DFT results

With harmonic transition-state theory on optB88-vdW//rev-vdW-DF2, we obtain for the reaction Rh(C2H4)2(acac)* → Rh(C2H4)(acac)* + C2H4* on Rh(111) precovered with 15.9 Zn per nm² (1.57 nm² cell, acac: acetylacetonate) (remark: the same calculation in rev-vdW-DF2 missed its lab check on clean surfaces' barriers; may be too fast, as any rise to the separated fragments isn't counted) a log10(k_f/s⁻¹) at 200 °C of 7.5, a log10(k_f/s⁻¹) at 300 °C of 8.7, a log10(k_f/s⁻¹) at 400 °C of 9.5 and a log10 of the reaction probability per incident gas molecule at 300 °C of -0.8.
With r2SCAN on r2SCAN+rVV10 geometries, we obtain for an F atom (bonded to 2 Ru of the surface) of the adsorbed product of the step WF6 → WF5* + F* on Ru(0001), with a quarter layer of O in hcp hollows (2×2) (coverage 0.99 per nm²) (remark: the product may have lower forms) a ground-state Bader charge of F of -0.64 e, a Bader charge of F with the core hole (hole charge included) of -0.03 e and an extra electrons in the adsorbate's Bader volumes with the core hole relative to the ground state (overestimate of charge transfer) of 0.46.
Calculations on a Zn atom (bonded to 3 O; to 4 O without the defect; 1.79 Å from the defect) at an O vacancy (charge +2; the missing O was bonded to 1 Ga and 2 Zn; nearest metals Zn at 1.8 Å, Zn at 1.8 Å, Ga at 2.9 Å, Zn at 3.1 Å and Zn at 3.5 Å) in amorphous Ga-Zn oxide (Ga:Zn = 1:5) with r²SCAN (remark: not checked against measurements; a learned potential made the glass; without the cell's charged background, about 0.2 eV higher per unit of positive charge; with the core hole its sign may differ) yield an initial-state Zn 1s core-level binding energy shift relative to the Zn average in the defect-free film of 0.49 eV and a Zn 1s binding energy shift in the initial-state approximation, relative to the same atom without the defect of 0.53 eV.
With RPBE on rescaled r2SCAN geometries, we obtain for a free-standing 0.66 nm thick (100) film of TaN (Fm-3m) (3 atomic layers) (remark: not checked against measurements) a formation energy per atom relative to the parent bulk crystal at 0 K of 0.221 eV per atom and an effective surface energy γ_eff at 0 K (excess energy per nominal area) of 1.08 J m-2.
With HSE, we obtain for the (Li_i–C_O) defect complex in monoclinic HfO2 (charge 0, spin 1/2, on the O site with 4 Hf at a mean 2.20 Å, about C1 symmetry, nucleus: O with 4 Hf at 2.16 to 2.28 Å, 2.64 Å from the atom with the most spin) (remark: the sign means little, as η is near 1) a ¹⁷O NQCC of 0.44 MHz and an asymmetry parameter η of 0.91.
With PBEsol on r2SCAN geometries, we obtain for one impact of a neutral 15 eV Ar atom on initially bare Cu(111), after adding 9.1 Cl per nm² (incident along the normal, on a line that passes 0.84 Å from Cl 1.6 Å above the top and 0.17 Å from Cu 0.4 Å below the top, slab at 0 K, at the moment of the greatest force on the projectile) (remark: not checked against measurements; one trajectory, not a mean) a potential energy relative to the slab at rest and the projectile at infinity of 5.80 eV.
Calculations on S on Ge's site next to a vacancy of Ge in diamond-cubic Ge (Fd-3m) (at the measured lattice, charge -1, spin 1/2, about Cs symmetry, nucleus: Ge with 3 Ge at 2.48 to 2.53 Å, with the most spin, mean of 2 alike) with DD-PBE0 on HSE06 geometries (remark: probably depends on the cell's size; sensitive to the k-mesh; the isotropic part lacks core polarization) yield an a_iso(⁷³Ge) of -148 MHz and a b(⁷³Ge) (hyperfine tensor with A∥ = a + 2b) of -5.19 MHz.
Calculations on an O atom (bonded to 3 In and 1 Ga at 1.98 to 2.24 Å) in amorphous In-Ga oxide (In:Ga = 1:2) (defect-free, quenched sample 6) with HSE06 on r2SCAN geometries (remark: such values missed their lab check; a learned potential made the glass) yield a ¹⁷O quadrupole coupling constant (C_Q) of 3.57 MHz.
With PBEsol (partly with r2SCAN force constants) + T-matrix and Boltzmann transport, we obtain for the point defect Ag_Ga in ZnInGaO4 (R3m) (ordered structure, neutral charge state, defect concentration 1×10²⁰ cm⁻³) (remark: the same calculation in r2SCAN missed its lab check; the real, disordered material conducts heat much less well) an average inverse relaxation time for phonon-defect scattering at 0.5 THz (mass term only) of 0.0020 ns⁻¹, an average inverse relaxation time for phonon-defect scattering at 1 THz (mass term only) of 0.033 ns⁻¹, an average inverse relaxation time for phonon-defect scattering at 1.5 THz (mass term only) of 0.20 ns⁻¹, an average inverse relaxation time for phonon-defect scattering at 2 THz (mass term only) of 0.58 ns⁻¹, an average inverse relaxation time for phonon-defect scattering at 3 THz (mass term only) of 1.6 ns⁻¹ and an average inverse relaxation time for phonon-defect scattering at 4 THz (mass term only) of 16 ns⁻¹.
Calculations on an O atom (neighbours Ga at 1.88 Å (which has 5 O), Ga at 1.89 Å (5 O), In at 2.21 Å (6 O)) in non-crystalline In–Ga–Zn oxide with [In]:[Ga]:[Zn] = 2:3:1 (defect-free, melt-quenched sample 6, broadened by 1 eV, energy scale aligned to the experimental peak of ZnO) with LAK with a full core hole on r2SCAN geometries (remark: such values missed their lab check; a learned potential made the glass) yield an oxygen K-edge XAS onset (0.25 Mb cross-section threshold) of 532.19 eV, an intensity-weighted mean energy of the O K-edge absorption (528–548 eV) of 538.66 eV, an O K-edge XAS peak position (1st of 2 peaks) of 533.9 eV and an O K-edge absorption peak energy (2nd of 2 peaks) of 540.5 eV.
Calculations on SiH3N(CH3)2(ads) → N(CH3)2(ads) + SiH3(ads) on Si-terminated TiSi2(111) (C54 phase) precovered with 8.8×10¹⁴ Si atoms/cm² (surface cell area 1.36 nm²) with optB88-vdW//rev-vdW-DF2 (remark: the same calculation in rev-vdW-DF2 missed its lab check on clean surfaces' barriers) yield a forward activation barrier from the adsorbed reactant of 0.62 eV, an E_a of the reverse step, with the products adsorbed apart as the reference of 0.83 eV and an apparent activation energy relative to the gas-phase reactant of -0.28 eV.
With LAK ΔSCF on r2SCAN geometries, we obtain for an O atom (neighbours Ga at 1.85 Å (which has 4 O), Ga at 1.92 Å (4 O), Ga at 2.06 Å (4 O); 2.32 Å from the defect) at an O vacancy holding one H (charge +1; as H on metal; the missing O was bonded to 3 Ga and 1 Zn; nearest metals Ga at 1.8 Å, Ga at 2.0 Å, Ga at 2.4 Å, Zn at 2.6 Å and Ga at 3.6 Å) in non-crystalline In–Ga–Zn oxide with [In]:[Ga]:[Zn] = 1:4:1 (remark: not checked against measurements; a learned potential made the glass; without the cell's charged background, about 0.2 eV higher per unit of positive charge) an O 1s XPS binding energy shift vs. the mean over O atoms in the defect-free film of 0.70 eV.